Simulation summary

gas-phase reaction ZnMe(OEt) → Zn(OEt) + Me by a collision-limit estimate on ωB97M(2)//PBE0-D3(BJ) (remark: not checked against measurements) -> log10 of the upper limit to the high-pressure-limit rate constant (s⁻¹) at 200 °C -17.8, log10 of the upper limit to the high-pressure-limit rate constant (s⁻¹) at 300 °C -11.6, log10 of the upper limit to the high-pressure-limit rate constant (s⁻¹) at 400 °C -7.2
the gas-phase reaction [BaF2]2 → 2 BaF2 by a collision-limit estimate on ωB97M-V//PBE0-D3(BJ) (remark: not checked against measurements) -> log10 of the upper limit to the high-pressure-limit rate constant (s⁻¹) at 200 °C -7.8, log10 of the upper limit to the high-pressure-limit rate constant (s⁻¹) at 300 °C -3.3, log10 of the upper limit to the high-pressure-limit rate constant (s⁻¹) at 400 °C -0.1
gas-phase reaction BiCl2(SH) → BiCl2 + SH by a collision-limit estimate on ωB97M(2)//PBE0-D3(BJ) (remark: not checked against measurements) -> log10 of the upper limit to the high-pressure-limit rate constant (s⁻¹) at 200 °C -7.5, log10 of the upper limit to the high-pressure-limit rate constant (s⁻¹) at 300 °C -3.2, log10 of the upper limit to the high-pressure-limit rate constant (s⁻¹) at 400 °C -0.1
gas-phase reaction SnMe3(OiPr) → SnMe2(OiPr) + Me by a collision-limit estimate on ωB97M(2)//PBE0-D3(BJ) (remark: not checked against measurements) -> log10 of the upper limit to the high-pressure-limit rate constant (s⁻¹) at 200 °C -13.8, log10 of the upper limit to the high-pressure-limit rate constant (s⁻¹) at 300 °C -8.2, log10 of the upper limit to the high-pressure-limit rate constant (s⁻¹) at 400 °C -4.2
gas-phase reaction WCl(OH)5 → WCl(OH)4 + OH by a collision-limit estimate on CCSD(T)//PBE0-D3(BJ) (remark: not checked against measurements) -> log10 of the upper limit to the high-pressure-limit rate constant (s⁻¹) at 200 °C -16.0, log10 of the upper limit to the high-pressure-limit rate constant (s⁻¹) at 300 °C -10.0, log10 of the upper limit to the high-pressure-limit rate constant (s⁻¹) at 400 °C -5.9
the gas-phase reaction Zr(NMe2)3(NEt2) → Zr(NMe2)2(NEt2) + NMe2 by a collision-limit estimate on ωB97M-V//PBE0-D3(BJ) (remark: not checked against measurements) -> log10 of the upper limit to the high-pressure-limit rate constant (s⁻¹) at 200 °C -21.2, log10 of the upper limit to the high-pressure-limit rate constant (s⁻¹) at 300 °C -14.0, log10 of the upper limit to the high-pressure-limit rate constant (s⁻¹) at 400 °C -9.0
gas-phase reaction IrCp(chd) → Ir(chd) + Cp, chd: 1,3-cyclohexadiene by a collision-limit estimate on r2SCAN-D4//PBE0-D3(BJ) (remark: not checked against measurements) -> log10 of the upper limit to the high-pressure-limit rate constant (s⁻¹) at 200 °C -33.6, log10 of the upper limit to the high-pressure-limit rate constant (s⁻¹) at 300 °C -24.0, log10 of the upper limit to the high-pressure-limit rate constant (s⁻¹) at 400 °C -17.3
gas-phase reaction YCp3(OH2) → YCp3 + H2O by a collision-limit estimate on ωB97M(2)//PBE0-D3(BJ) (remark: not checked against measurements) -> log10 of the upper limit to the high-pressure-limit rate constant (s⁻¹) at 200 °C 10.6, log10 of the upper limit to the high-pressure-limit rate constant (s⁻¹) at 300 °C 11.5, log10 of the upper limit to the high-pressure-limit rate constant (s⁻¹) at 400 °C 12.1
gas-phase reaction SnH2(NMe2)2 → SnH(NMe2)2 + H by a collision-limit estimate on PBE0-D3(BJ) (remark: not checked against measurements) -> log10 of the upper limit to the high-pressure-limit rate constant (s⁻¹) at 200 °C -13.3, log10 of the upper limit to the high-pressure-limit rate constant (s⁻¹) at 300 °C -8.0, log10 of the upper limit to the high-pressure-limit rate constant (s⁻¹) at 400 °C -4.2
gas-phase reaction GeMe3(SiH3) → GeMe2(SiH3) + Me by a collision-limit estimate on ωB97M-V//PBE0-D3(BJ) (remark: not checked against measurements) -> log10 of the upper limit to the high-pressure-limit rate constant (s⁻¹) at 200 °C -16.6, log10 of the upper limit to the high-pressure-limit rate constant (s⁻¹) at 300 °C -10.4, log10 of the upper limit to the high-pressure-limit rate constant (s⁻¹) at 400 °C -6.1
gas-phase reaction BMe3(NH2Me) → BMe3 + MeNH2 by a collision-limit estimate on ωB97M(2)//PBE0-D3(BJ) (remark: not checked against measurements; at the collision or kT/h limit) -> log10 of the upper limit to the high-pressure-limit rate constant (s⁻¹) at 400 °C 13.1
gas-phase reaction Pt(acac)2 → Pt(acac) + acac, acac: acetylacetonato by a collision-limit estimate on PBE0-D3(BJ) (remark: not checked against measurements) -> log10 of the upper limit to the high-pressure-limit rate constant (s⁻¹) at 200 °C -28.2, log10 of the upper limit to the high-pressure-limit rate constant (s⁻¹) at 300 °C -19.4, log10 of the upper limit to the high-pressure-limit rate constant (s⁻¹) at 400 °C -13.1